According to HSE06 on r2SCAN geometries, a Zn atom (bonded to 4 O; 3.41 Å from the defect) at interstitial H (charge -1; as a hydroxyl; nearest metals Zn at 2.3 Å, Ga at 2.5 Å, Zn at 2.8 Å, Ga at 2.9 Å and Ga at 3.2 Å) in amorphous InGaZnO4 (a-InGaZnO4) (remark: such values missed their lab check; a learned potential made the glass; it may ionize in a larger cell; metals trap two of the electrons, and in HSE06 such forms are almost never as stable as charge +1; includes a lasting rearrangement of the glass) has a quadrupole coupling C_Q of ⁶⁷Zn of 32.4 MHz.